DFT results

- ZrCu3Si2 (C2/m): r2SCAN+rVV10 shear modulus μ 69 GPa, modulus of elasticity in tension 180 GPa
- D019 MgCd₃: PBEsol with the coupling to phonons electronic specific heat coefficient γ 4.04 mJ/(mol K²)